Computed values

| Formula | Symmetry | Theory | Result |
|---|---|---|---|
| PdTe5 | P-1, no. 2 | BEEF-vdW | D(E) averaged from about 0.4 eV below to about 0.4 eV above EF 0.502 states/eV per atom |
| Zr2WN3 | C2/m, no. 12 | AM05 | D(E) averaged from about 0.4 eV below to about 0.4 eV above EF 0.386 states/eV per atom |
| Ni3PtAl8 | Pm-3m, no. 221 | hybrid DFT (HSE06) | D(E) averaged from about 0.4 eV below to about 0.4 eV above EF 0.347 states/eV per atom; shear modulus (VRH average) 52.72 GPa; VRH-averaged elastic modulus E 138.7 GPa; E_mix (ref. PtAl2 and NiAl2, both Fm-3m) 3.913 meV/atom; polycrystalline Poisson's ratio ν (Hill average) 0.315; polycrystalline P-wave velocity 6.104 km/s |
| InGaAl2Sb3As | Cm, no. 8 | WC | D(E) averaged from about 0.4 eV below to about 0.4 eV above EF 0.453 states/eV per atom |